Computed values

With DFT (PBEsol), we obtain for rhombohedral Al3 O6 Sc1 (R3) a lowest zone-center optical phonon frequency (negative if imaginary) of 241.2 1/cm, an average high-frequency dielectric constant of 3.754, a n_avg (long-wavelength limit, mean over directions) of 1.938 and a signed birefringence (nε − nω) of -0.042.
With optB88-vdW, we obtain for trigonal hafnium ditelluride (HfTe2) (P-3m1) (-1.5% uniaxial deformation along [1-100]) a lowest zone-center optical phonon frequency (negative if imaginary) of 77.55 1/cm.
With PET-OMAD-S (machine-learned potential), we obtain for Bi3Sb2Te5 (R-3m) (remark: without LO-TO splitting) a highest optical phonon frequency at Γ of 116 1/cm.
Calculations on trigonal Pt1 S1 Se1 (P3m1) ((0001) in-plane biaxial strain of +1.5%) with rev-vdW-DF2 yield a N(E) within ~0.2 eV of EF of 0.233 states/eV per atom, a total energy per atom referenced to zero strain of 5.133 meV/atom and an average in-plane stress (σxx + σyy)/2 (tensile > 0) of 2.689 GPa.
Calculations on zinc-blende aluminum nitride with DFT (LDA) yield an electron effective mass m* of 0.36 m0.
With r²SCAN+D3(BJ), we obtain for monoclinic tin(IV) bromide (SnBr4) (P2_1/c) (under +2.25% shear between [010] and [001]) an electron effective mass m* of 0.73 m0.
Calculations on tetragonal Sc2 Si1 Zn1 (P4/mmm) (P = 6 GPa) with DFT (LDA) yield a mean atomic volume of 16 Å3/atom.
With PW91, we obtain for ε-Hf3N2 a N(E) within ~0.2 eV of EF of 0.314 states/eV per atom.
With GFN1-xTB (tight binding), we obtain for SiSn (P3m1) (-1% biaxial strain in the (11-20) plane) a mean atomic volume of 27 Å3/atom.
Calculations on WMoS2Se2 (P-6m2) (-1.5% biaxial strain in the (0001) plane) with GFN1-xTB (tight binding) (remark: doubtful: it relaxed to a cell whose proportions differ from the given one's by over 8%; without LO-TO splitting) yield a highest optical phonon frequency at Γ of 405 1/cm.
With PET-MAD-S 1.6 (machine-learned potential), we obtain for CaF2-type nickel disilicide (uniaxially strained by -3% along [110], zero transverse strain) (remark: without LO-TO splitting) a highest optical phonon frequency at Γ of 369 1/cm.
Calculations on monoclinic Hg1 Mg5 (P2/m) (keeping the Mg5Zn lattice) with LAK yield a computed energy band gap of 0.0 eV.
With DFT (PBEsol), we obtain for CsCl-type PdLi a N(E) within ~0.2 eV of EF of 0.356 states/eV per atom, an average vF of 7.344 10⁵ m/s, an arithmetic mean of the Voigt and Reuss shear moduli of 30.29 GPa, a VRH-averaged elastic modulus E of 81.16 GPa, an elastic stiffness constant C11 of 103.2 GPa and an elastic stiffness constant C12 of 74.90 GPa.
Calculations on monoclinic C4 Cr3 Nb1 Ta4 (Pm) (under +5.4% shear between [001] and [010]) with PET-OMat-S (machine-learned potential) yield a total energy per atom referenced to zero strain of 16.33 meV/atom and a stress in shear of 7.725 GPa.
Calculations on tetragonal O4 Si1 Sn1 (P-42_1m) ((001) in-plane biaxial strain of +1.5%) with MACE-MPA-0 (machine-learned potential) yield a mean atomic volume of 10 Å3/atom.
With DFT (PBEsol), we obtain for tetragonal barium iron tantalate (Ba2FeTaO6) (P4/mmm) (keeping the Ba2ScTaO6 lattice) a N(E) within ~0.2 eV of EF of 0.244 states/eV per atom, a spin polarization P close to the Fermi level of -50.44 % and a maximum spin magnetic moment on a single atom of 3.560 μ_B.
With DFT (PBEsol), we obtain for orthorhombic Co1 Hf2 Ni3 Si4 (C222) (-3% uniaxial deformation along [100]) a mean atomic volume of 13 Å3/atom.
With rev-vdW-DF2, we obtain for Hf2TaSe6 (P-3m1) (on the lattice of Hf2VSe6) a mean distance to the closest neighbouring atom of 2.641 Å and a mean bond length between the Ta site and its 6 nearest neighbours of 2.628 Å.
Calculations on a free-standing 2D crystal of Bi1 S3 Sb1 with DFT (PBE) (remark: doubtful) yield an ionization potential (IP) of 6.2 eV.
Calculations on K2MgO2 (Immm) with MACE-MPA-0 (machine-learned potential) yield a ΔEf of -1.6 eV atom⁻¹.
Calculations on ZrHf2SSe5 (P3m1) with HSE06@PBE yield a computed energy band gap of 1.2 eV.
With r²SCAN0, we obtain for zinc-blende InP (F-43m) a computed Eg (direct) of 2.385 eV. When it is measured, the band gap is 1.35 eV (cubic (-43m)).
With DFT (LDA), we obtain for hexagonal O2 Rb1 Sc1 (P6_3/mmc) ((0001) in-plane biaxial strain of -4.5%) a directionally averaged hole effective mass (harmonic mean) of 1.191 m0, a total energy per atom referenced to zero strain of 56.74 meV/atom and an average in-plane stress (σxx + σyy)/2 (tensile > 0) of -15.84 GPa.
Calculations on GeSi9 (I-4) (on the lattice of SnSi9) with DFT (PBE) (remark: doubtful) yield an electron effective mass m* of 0.27 m0.